Formula	Space group	Case	Method	Result
CoPdNi	P3m1	neutral vacancy on the Pd sublattice (V(Pd)), 27 atoms/cell	r²SCAN+rVV10	density of electronic states g(E) within roughly 0.4 eV on either side of the Fermi level 1.015 states/eV per atom; spin polarization P close to the Fermi level -70.22 %; total spin magnetic moment of the cell 26.29 Bohr magnetons; maximum local spin moment 2.122 Bohr magnetons
MoSi2-type Hf2Cu	I4/mmm	biaxially strained by -0.8% in the (001) plane	DFT (LDA)	density of electronic states g(E) within roughly 0.4 eV on either side of the Fermi level 0.596 states/eV per atom
Mg	Fm-3m	Ga substituting for Mg, 1 in 27	rSCAN	density of electronic states g(E) within roughly 0.4 eV on either side of the Fermi level 0.413 states/eV per atom
ordered Hf0.5Ti0.5Si	P21/m	neutral vacancy on the Ti sublattice (V(Ti)), 32 atoms/cell	vdW-DF-C09	density of electronic states g(E) within roughly 0.4 eV on either side of the Fermi level 0.438 states/eV per atom